According to LDA, a parallel bilayer of MoSi2N4 sliding from AbBcBbA BcCaCcB to AbBcBbA CaAbAaC stacking (at -4% biaxial strain, sites lettered from the bottom, anions in capitals) (remark: not checked against measurements) has a monolayer (1L) 2D stiffness C11 of 695.7 N/m and a monolayer (1L) 2D stiffness C12 of 244.5 N/m.
According to PBEsol, the band of the O-H stretch of OH bonded to Hf (the highest in wavenumber of 3 such; one mode per cell) at the reacting site before the step Hf-O-H* + GaMe3 → Hf-O-GaMe2* + CH4 (earlier: HfCl4 binds at O-H and loses Cl as HCl, then H2O replaces the grafted group's Cl with OH, releasing HCl (three times)) on α-cristobalite SiO2(101) with a single-silanol density of 4.9 nm⁻² (1.6 nm² cell) (remark: not checked against measurements) has an I_IR per cell (E ⊥ surface) of 110 km/mol.
At the PBEsol on r2SCAN+rVV10 geometries level, perovskite-type SrZrO3 co-doped on the Zr sublattice with 1 In and 1 Ta per 8 formula units (lowest arrangement found, stress-free, space group P-1, pseudocubic axes a ≤ b ≤ c) (remark: not checked against measurements) shows an avg. O Born effective charge (BEC, aa component) of -2.75 e, an average Born effective charge of O along the b axis of -2.76 e and a mean cc component of the Born effective charge tensor of O of -2.77 e.
At the r²SCAN level, vacancy-mediated ruthenium diffusion in orthorhombic TiSi2 in Cmcm (on Ti's site, paired with a vacancy of Ti, axes a < c < b) shows a ruthenium Bader net charge in the minimum-energy state of -0.76 e, a local magnetic moment on Ru in the most stable configuration of 0 μB, a defect relaxation volume in the ground state of -5.7 Å3 and a shortest Ru-Si distance in the lowest-energy state of 2.44 Å.
According to LC-ωPBE, a Si dangling bond (three O back bonds) near the SiO2/Si(001) interface (model 4) (3.3 Å into the amorphous SiO2 from interface 1, total charge 0, reaction: Si• + HF → Si-F + H) (remark: one path at one site in one model; the released atom ends up bonded, not free; not checked against measurements) has an E_TS − E(DB⁰) − E(HF, gas) of 1.22 eV.
According to PBEsol on HSE06 geometries, Ni on Ti's site in anatase TiO2 in I41/amd (charge -1, spin 1/2, about D2d symmetry, nucleus: Ti with 6 O at 1.85 to 1.99 Å, 3.75 Å from the atom with the most spin, mean of 4 alike) (remark: not checked against measurements) has a ⁴⁷Ti quadrupolar coupling constant of -13.2 MHz.
According to dielectric-dependent range-separated hybrid r2SCAN, platinum adatom on free-standing single-layer 1T-ZrS2 (remark: at one charge the adatom has sunk in, nearly as a split interstitial; one charge is never the lowest in HSE06 (negative U); such values missed their lab check) has an ε(+1/+2) − E_v of 0.76 eV, an E_c − ε(+1/+2) of 2.10 eV and a Fermi-level position of the +2/+1 charge-state transition, with the vacuum level as zero of -6.75 eV.
At the PBEsol level, sulfur diffusion in bulk body-centered cubic molybdenum (remark: the same calculation in r2SCAN missed its lab check) shows a migration barrier of the S interstitial or interstitialcy of 0.27 eV.
According to rev-vdW-DF2, the band of the Si-N stretch of NH2 bonded to Si (2 modes per cell) at the reacting site before the step N-H* + SiMe2(NMe2)2 → N-SiMe2(NMe2)* + HNMe2 on β-Si3N4(0001) with 6.0 NH2 and 6.0 NH per nm² (1.5 nm² cell) has an average interatomic distance in the bonds that stretch of 1.741 Å.
According to harmonic transition-state theory on r2SCAN+rVV10//rev-vdW-DF2, the elementary step SiCl4* → SiCl3* + Cl* on the Co/Si-terminated CoSi(100) surface precovered by 1.3 iPr-amd nm⁻² (1.56 nm² cell, iPr-amd: N,N'-diisopropylacetamidinate) (remark: the same calculation in rev-vdW-DF2 missed its lab check on clean surfaces' barriers; any barrier to entering the layer is left out; DFT didn't follow the whole path; the slab's lower magnetic state isn't used; may be too fast, as any rise to the separated fragments isn't counted) has a log10 of the reactive sticking coefficient at 300 °C, neglecting site blocking by the layer of -3.8.
According to rev-vdW-DF2//r2SCAN+rVV10, the reaction SiHCl* → SiCl* + H* (decomposition of an adsorbed fragment; the group's H moves to a surface Si atom that is two bonds from its site) bridging the two atoms of one dimer (Si and Si) on otherwise bare Si0.5Ge0.5(001)-2×1 surface, biaxially strained by −2.0% to match the in-plane lattice of Si (2.36 nm² cell) (remark: r2SCAN+rVV10 missed its lab check on barriers; one random arrangement of the alloy) has a ΔE‡ of 1.07 eV and a reverse barrier of 1.05 eV.
According to r2SCAN+rVV10 with PBEsol's Born charges and ε∞, a (111) superlattice of perovskite CaTiO3 and CaHfO3 (2 and 2 cation planes in turn, stress-free, space group Pc, pseudocubic axes a ≤ b ≤ c, single domain at 0 K and fixed strain) (remark: this method missed its lab check; r2SCAN+rVV10 overestimates undoped CaTiO3's permittivity) has a directionally averaged static relative permittivity ε_r of 64.9, a static permittivity ε_⊥ perpendicular to the layers of 52.4, a static κ along the a axis of 70.0, a static relative permittivity along the b axis of 62.3 and a total (ionic + electronic) dielectric constant in the c direction of 62.3.